{"compound": "TiO2-II", "space_group": "Pbcn", "system": "P substituting for Ti, 1 in 16", "method": "r2SCAN+D3(BJ)-ATM", "ΔE_sub [eV]": 5.39}
{"compound": "AgAlO2", "space_group": "P63/mmc", "system": "Cr substituting for Ag, 1 in 8", "method": "GGA-PBEsol", "ΔE_sub [eV]": 0.21}
{"compound": "SSe₂Te₂Zn₅", "space_group": "Cm", "system": "arsenic replacing selenium (site 1 of 2), 1 in 6", "method": "PET-MAD-S 1.6 (machine-learned potential)", "ΔE_sub [eV]": 1.58}
{"compound": "Sr2Au", "space_group": "I4/mcm", "system": "Zn substituting for Au, 1 in 8", "method": "PET-OMat-S (machine-learned potential)", "ΔE_sub [eV]": 1.39}